Computed values

Task: estimate the r²SCAN result for the Ge_{Ga}-Zn_{Ga} associate in wurtzite gallium(III) nitride (defect charge of 0) (remark: such values missed their lab check).
Answer: initial-state N 1s binding-energy shift from the perfect crystal (one atom 1.1 Å from the defect's centre) 0.12 eV, initial-state N 1s binding-energy shift from the perfect crystal (mean over 2 atoms 2.5 Å from the defect's centre) 0.58 eV, initial-state N 1s binding-energy shift from the perfect crystal (mean over 2 atoms 2.6 Å from the defect's centre) -0.50 eV, initial-state N 1s binding-energy shift from the perfect crystal (one atom 3.3 Å from the defect's centre) 0.57 eV and initial-state N 1s binding-energy shift from the perfect crystal (one atom 3.4 Å from the defect's centre) -0.53 eV